First-principles data

formula, system, method, remark, "shortest H–Al distance between the molecule and the surface (H in the molecule, Al in the surface) [Å]", precursor Ru height above the top non-hydrogen atom of the undisturbed layer [Å], Q_Bader(adsorbate) [e]
amorphous Al2O3 with 7.2 OH per nm², "bis(ethylcyclopentadienyl)ruthenium adsorbed on a full inhibitor layer of (dimethylamino)trimethylsilane (bound by SiMe3(NMe2) + H* → SiC3H9* + C2H7N; 2.7 per nm²), less one molecule per cell,, 1.11 nm² cell", r²SCAN+rVV10, one patch of a glass that a learned potential made; the slab has a lower form, 2.68, 0.0, 0.01